Crystal; System; Method; Remark; Result
bare germanium (001) wafer surface, 2×1 reconstructed; reaction BH3(g) → BH2* + H* (dissociative adsorption) at the two atoms of one dimer (bare Ge and bare Ge), cell cross-section 2.56 nm² parallel to the surface; HSE06-D3(BJ)//r2SCAN+rVV10; r2SCAN+rVV10 missed its lab check on barriers; "energy barrier measured from the adsorbed state 0.14 eV; apparent activation energy (TS relative to the separated reactants) -1.31 eV"
otherwise H-covered 4H-SiC(0001) with bilayer steps; "reaction NH3(g) → NH2* + H* (dissociative adsorption; NH2 goes to the Si atom and H to the C atom) at an atom of a step's edge and the lower terrace's nearest (bare C and bare Si), 2.62 nm² cell"; r2SCAN+rVV10; "this method missed its lab check on barriers; no saddle was found"; energy barrier measured from the start of the path 0.00 eV
β-Si3N4(0001) surface with 6.0 NH2/nm² and 6.0 NH/nm²; reaction N-H* + MoF6 → N-MoF5* + HF (first ligand exchange), cell cross-section 1.50 nm² parallel to the surface; RPBE//r2SCAN+rVV10; "r2SCAN+rVV10 missed its lab check on barriers; a lower path may exist"; "energy barrier measured from the adsorbed state 1.09 eV; apparent activation energy (TS relative to the separated reactants) 1.24 eV; overall reaction barrier, maximum energy rise from any state to a subsequent state, including product desorption 1.24 eV"
clean rutile TiO2(110) surface; ligand transfer O* + SO2Cl2 → O-SO2Cl* + Cl*, which hands Cl to a top Ti atom (originally bonded to 5 O), simulation cell with a 1.15 nm² cross-section parallel to the surface; RPBE//r2SCAN+rVV10; "not checked against measurements; a higher saddle may lie on the way; sensitive to the slab's thickness; the barrier may be largely the molecule's release from another site"; "energy barrier from the adsorbed state 1.59 eV; energy of the transition state relative to the isolated reactants 1.85 eV; energy barrier for the back reaction 2.60 eV; overall energy barrier (largest energy rise from any state to any later state) 1.85 eV"
amorphous SiO2 surface with an OH density of 4.1 nm⁻²; "reaction C11H19O2* + H2O → Hthd + OH* at a full inhibitor layer of 2,2,6,6-tetramethyl-3,5-heptanedione (enol) (bound by Hthd + OH* → C11H19O2* + H2O; 1.4 per nm²), cell footprint 1.45 nm²"; ωB97M-V//r2SCAN+rVV10; "r2SCAN+rVV10 missed its lab check on layers' densities and losses; one patch of a glass that a learned potential made; the reference surface relaxed to a lower form; the slab has a lower form"; "reaction barrier from the adsorbed state 1.36 eV; apparent barrier (transition state vs. separated reactants) 0.92 eV; final-state energy with products adsorbed, relative to reactants at infinite separation -0.24 eV; energy of the separated products relative to the separated reactants 0.57 eV; by-product desorption energy 0.81 eV"
clean Pt(111); reaction RuCp2 → Ru(C5H5)* + C5H5* (dissociative adsorption), cell cross-section 1.07 nm² parallel to the surface; rev-vdW-DF2//r2SCAN+rVV10; "r2SCAN+rVV10 missed its lab check on barriers; a higher saddle may lie on the way; its electronic state is in doubt; the saddle covers only a later part of the step"; "energy barrier measured from the start of the path 0.34 eV; apparent activation energy (TS relative to the separated reactants) -1.28 eV; activation energy for the back reaction 0.85 eV; overall activation energy, largest rise from any state to a later one 0.34 eV"
clean Cu(111); "reaction IMe → C5H7N2* + H* (by C-H scission; IMe = 1,3-dimethylimidazol-2-ylidene), cell footprint 0.88 nm²"; optB88-vdW//r2SCAN+rVV10; r2SCAN+rVV10 missed its lab check on barriers; "reaction barrier from the adsorbed state 1.27 eV; apparent barrier (transition state vs. separated reactants) -0.27 eV"
fluorine-passivated Si(100)-2×1 surface with one fluorine atom on each dimer atom; "etch step (*Si)2(*SiF)CF + HF(g) → (*Si)(*SiF)CHF + *SiF (HF breaking the C-Si back bond; C in place of the reacting Si atom), computational cell spanning 1.18 nm² in the surface plane"; HSE06-D3(BJ)//r2SCAN+rVV10 with a ωB97M-V cluster correction; r2SCAN+rVV10 missed its lab check on barriers; "activation energy E_a with respect to the adsorbed reactant state 1.95 eV; E(TS) − E(separated reactants) 1.60 eV; energy barrier for the reverse reaction 2.52 eV"
hydroxyl-terminated α-Al2O3(0001), 15.3 bridging OH per nm²; "reaction O-H* + (O)2AlCl* → (O)3Al* + HCl (later ligand exchange; following O-H* + AlCl3 → O-AlCl2* + HCl and then O-H* + O-AlCl2* → (O)2AlCl* + HCl; the grafted Al is bonded to two O and one OH of the surface), cell cross-section 1.37 nm² parallel to the surface"; HSE06-D3(BJ)//r2SCAN+rVV10; "r2SCAN+rVV10 missed its lab check on barriers; the products lie above the transition state; the saddle covers only part of the step"; "reaction barrier 1.40 eV; overall reaction barrier, maximum energy rise from any state to a subsequent state, including product desorption 2.08 eV"
amorphous Ta2O5 surface with an OH density of 4.7 nm⁻²; reaction Si(nPr)(OMe)3 → Si(nPr)(OMe)2* + OMe* (Si(nPr)(OMe)3 = trimethoxy(propyl)silane), cell footprint 1.27 nm²; rev-vdW-DF2//r2SCAN+rVV10; "r2SCAN+rVV10 missed its lab check on barriers; one patch of a glass that a learned potential made; the slab has a lower form"; "reaction barrier from the adsorbed state 0.71 eV; apparent barrier (transition state vs. separated reactants) -0.62 eV"
amorphous WO3 with an OH density of 4.1 nm⁻², as a model of native W oxide; reaction MoO2Br2 → MoO2Br* + Br*, cell footprint 1.46 nm²; ωB97M-V//r2SCAN+rVV10; "r2SCAN+rVV10 missed its lab check on barriers; a lower path may exist; a structure isn't fully relaxed; one patch of a glass that a learned potential made; the saddle may be that of another motion"; "reaction barrier from the adsorbed state 0.44 eV; apparent barrier (transition state vs. separated reactants) -0.33 eV"
clean Mo(110); "reaction Ta(NMe2)5 → TaC8H23N4* + C2H6N* + H* (in which further bonds part too; Ta(NMe2)5 = pentakis(dimethylamido)tantalum), cell footprint 1.12 nm²"; r2SCAN+rVV10; "this method missed its lab check on barriers; a lower path may exist; other bonds change too; the adsorbed molecule has a nearly broken bond"; reaction barrier from the adsorbed state 0.30 eV
AlN(10-10), with one NH2 on each top Al and one H on each top N; reaction N-H* + SiH2Cl2 → N-SiH2Cl* + HCl (first ligand exchange), 0.93 nm² cell; RPBE//r2SCAN+rVV10; "r2SCAN+rVV10 missed its lab check on barriers; a barrierless path may exist; a higher saddle may lie on the way; the saddle may be that of another motion"; "energy barrier measured from the adsorbed state 0.82 eV; apparent activation energy (TS relative to the separated reactants) 1.11 eV; E_a,rev (from an intermediate) 0.95 eV; overall reaction barrier, maximum energy rise from any state to a subsequent state, including product desorption 1.11 eV"
clean GaAs(001)-β2(2×4); reaction HCl(g) → Cl* + H* (dissociative adsorption) at the two atoms of one dimer (bare As and bare As), the dimer is a top one, 2.55 nm² cell; rev-vdW-DF2//r2SCAN+rVV10; "r2SCAN+rVV10 missed its lab check on barriers; the saddle may be that of another motion"; "activation energy referenced to an intermediate 1.71 eV; apparent activation energy (TS relative to the separated reactants) 0.53 eV; E_a,rev (from an intermediate) 1.12 eV"
H/Ge(001)-(2×1), H-covered everywhere but the reaction site; "reaction B2H6(g) → BH3* + BH3(g) (dissociative adsorption; one BH3 stays on the Ge atom) at the two atoms of one dimer (bare Ge and bare Si), cell cross-section 2.56 nm² parallel to the surface"; r2SCAN+rVV10; "this method missed its lab check on barriers; the products lie above the transition state; the saddle covers only part of the step"; "energy barrier measured from the adsorbed state 0.19 eV; apparent activation energy (TS relative to the separated reactants) -0.11 eV; overall reaction barrier, maximum energy rise from any state to a subsequent state, including product desorption 0.61 eV"
NiAl(110) at a terrace Cl density of 4.3 per nm²; etch step *AlCl2 + *Cl → AlCl3(g) (the Al is an adatom, and takes Cl from the terrace), simulation cell with a 0.92 nm² cross-section parallel to the surface; RPBE//r2SCAN+rVV10; not checked against measurements; "activation energy E_a 0.21 eV; barrier for the reverse step, starting from the adsorbed products 0.35 eV; overall activation energy with desorption included, taken as the largest climb from any state to a later one 0.63 eV"
SiOCN glass (H atomic fraction 11%, model stoichiometry Si40O40N18C10H14); reaction Si-N + HF → Si-F + H-N of one molecule with one Si-N bond, at the bond with the lowest TS energy found; r2SCAN on r2SCAN+rVV10 geometries; "barely checked against measurements; the glass is a bond-switching model; probably about 0.2 eV too low, to judge by coupled cluster on molecules; the molecule may have easier ways to react"; E_TS − E(lowest state of the molecule beside the bond) 0.71 eV
Co(0001) with 1 ML of H in fcc hollow sites; "reaction SiMe3(NMe2) → C5H14NSi* + H* (by C-H scission; SiMe3(NMe2) = (dimethylamino)trimethylsilane), cell footprint 0.84 nm²"; RPBE//r2SCAN+rVV10; r2SCAN+rVV10 missed its lab check on barriers; "reaction barrier from the adsorbed state 2.17 eV; apparent barrier (transition state vs. separated reactants) 2.54 eV"
a-Si:H with C_H = 10 at.% (simulation cell: H12Si108); reaction Si-H + HF → Si-F + H2 of one molecule with one Si-H bond, at one 1.49 Å bond picked for a low transition state, with the attacked Si bonded to H at 1.49, H at 1.49, Si at 2.30 and Si at 2.30 Å, and the leaving H to Si at 1.49 Å, the 1st of 2 such; r2SCAN+rVV10; "barely checked against measurements; a learned potential made the glass; other bonds change too; probably about 0.2 eV too low, to judge by coupled cluster on molecules; the highest of 2 saddles"; E_TS − E(lowest state of the molecule beside the bond) 1.32 eV
fluorine-terminated m-HfO2(-111) with a F surface density of 18.3 nm⁻²; ligand transfer F* + Zn(CH3)2 → CH3* + ZnF(CH3), which hands CH3 to a top Hf atom (originally bonded to 5 F and 3 O), simulation cell with a 1.31 nm² cross-section parallel to the surface; HSE06-D3(BJ)//r2SCAN+rVV10; "r2SCAN+rVV10 missed its lab check on barriers; a lower path may exist; the starting site has a lower form; the surface is metastable, as it has a lower form"; "energy barrier from the adsorbed state 0.77 eV; energy of the transition state relative to the isolated reactants 0.26 eV; barrier for the reverse step, starting from the adsorbed products 0.96 eV; overall activation energy with desorption included, taken as the largest climb from any state to a later one 1.84 eV"
(0001) surface of GaN, hydrogen-terminated away from the reaction site; reaction CH3* + H* → CH4(g) (recombinative desorption) at two neighbouring top atoms (In-CH3 and Ga-H), 3/4 ML H, 1.05 nm² supercell; RPBE//r2SCAN+rVV10; r2SCAN+rVV10 missed its lab check on barriers; "reaction barrier 2.45 eV; ΔE‡_rev (adsorbed products) 1.72 eV"
GaN(10-10) surface terminated by one NH2 per top-layer Ga and one H per top-layer N; "reaction N-GaMe2* + H → N-GaMe(CH2)* + H2 (hydrogen abstraction by a radical; following N-H* + GaMe3 → N-GaMe2* + CH4; the grafted Ga is bonded to one N and one NH2 of the surface), cell cross-section 0.99 nm² parallel to the surface"; ωB97M-V//r2SCAN+rVV10; not checked against measurements; "energy barrier measured from the adsorbed state 0.36 eV; apparent activation energy (TS relative to the separated reactants) 0.38 eV; ΔE‡_rev (adsorbed products) 0.54 eV; overall reaction barrier, maximum energy rise from any state to a subsequent state, including product desorption 0.38 eV"
clean TiN(100) surface; "reaction [C8H10N]* + Ru(EtCp)2 → EtCp* + [C8H10N]Ru(EtCp)* (Ru(EtCp)2 = bis(ethylcyclopentadienyl)ruthenium) at a full inhibitor layer of N,N-dimethylaniline (bound by PhNMe2 → C8H10N* + ½ H2; 2.2 per nm²), cell footprint 1.78 nm²"; rev-vdW-DF2//r2SCAN+rVV10; "not checked against measurements; from a constrained structure, not a true saddle; its electronic state is in doubt"; reaction barrier from the adsorbed state 7.02 eV
clean Si0.75Ge0.25(001)-(2×1) surface, pseudomorphically strained to Si (−1.0% strain); reaction SiH2Cl2(g) → SiHCl2* + H* (dissociative adsorption) at the two atoms of one dimer (bare Ge and bare Ge), cell cross-section 2.36 nm² parallel to the surface; RPBE//r2SCAN+rVV10; "r2SCAN+rVV10 missed its lab check on barriers; one random arrangement of the alloy"; "energy barrier measured from the adsorbed state 0.67 eV; apparent activation energy (TS relative to the separated reactants) 0.84 eV; activation energy for the back reaction 1.62 eV; overall activation energy, largest rise from any state to a later one 0.84 eV"